Computed values

Calculations on Ga7AlTe2Se6 [P3m1] (-2% [1-100] uniaxial strain) with AK13 yield a calculated band gap Eg of 1.44 eV.

Calculations on Ag4Au5Zn [P2/m] (-0.5% [100] uniaxial strain) with HSE03+SOC yield a calculated band gap Eg of 0.00 eV.